compound & symmetry & functional & average bond length from La to its 3 closest atoms [angstrom] & average bond length from Sc to its 3 closest atoms [angstrom] \\
\hline
La3ScN2O3 & Cm & DFT-HSE06 & 2.391 & 2.105 \\